the splitting of the silicon–hydrogen bond of SiH(SiH3)(OH)–H (a cluster mimicking silicon) by HF dissolved in water (1 M etchant, 3 more waters treated explicitly, associative channel) was studied in PBE0-D3(BJ)/SMD//B3LYP-D4 (remark: this method missed its lab check; the change with temperature is unreliable), where its decadic logarithm of the Eyring–Polanyi rate per bond in s⁻¹ at 80 °C with etchant at 1 mol dm⁻³ equals 3.2.

the Si-H oxidation step for SiGe in aqueous PAA (peracetic acid) modeled with the SiH(GeH3)(OH)-H cluster (explicit solvation by 3 extra waters, 1 molar etchant, oxidation in more than one elementary step) was studied in LC-ωPBE-D3(BJ)/SMD//B3LYP-D4 (remark: this method missed its lab check; the change with temperature is unreliable), where its decadic logarithm of the Eyring–Polanyi rate per bond in s⁻¹ at 80 °C with etchant at 1 mol dm⁻³ equals -7.0.